Simulation summary

r²SCAN+rVV10 predicts that the band of the Si-O stretch of OH bonded to Si (the lower in wavenumber of 2 such; one mode per cell) at the reacting site after the step O-Ru(EtCp)* + N2H4 → O-Ru(NHNH2)* + EtCpH (earlier: Ru(EtCp)(dmpd) binds at O-H and loses dmpd as Hdmpd; dmpd = 2,4-dimethylpentadienyl) on hydroxylated (101) face of α-cristobalite SiO₂ with 4.9 OH nm⁻² present as single silanols (cell area 1.6 nm²) (remark: such values missed their lab check in r2SCAN+rVV10; the product may have lower forms) has a harmonic vibrational frequency of 921 cm^-1 and a harmonic frequency ω of the deuterated analog (D for H) of 921 cm^-1.